Calculated properties

hexagonal Pd2Ge (P-62m) by hybrid DFT (HSE06) -> density of states within about 0.2 eV of the Fermi level 0.190 states/eV per atom
NbW2S4 (#12) by DFT (PBEsol) -> density of states within about 0.2 eV of the Fermi level 0.465 states/eV per atom